DFT results

| formula | symmetry | case | functional | remark | result |
|---|---|---|---|---|---|
| LaCo2As2 | Fmmm | - | GGA-PBEsol | - | density of states N(E) averaged over approximately EF ± 0.4 eV 0.695 states/eV per atom; degree of spin polarisation around EF -7.81 %; maximum local spin moment 0.788 Bohr magnetons |
| NaLi₂InP₂ | P3̄m1 | - | r²SCAN | without LO-TO splitting | highest Γ-point phonon frequency 462 cm⁻¹ |
| HgZnTe2 | P-4m2 | -1.5% biaxial strain in the (001) plane | PET-OMat-S (machine-learned potential) | - | volume per atom 32.7 Å³/atom |
| NiAs-type TiAs | P63/mmc | at 4 GPa | r²SCAN | - | volume per atom 17.1 Å³/atom |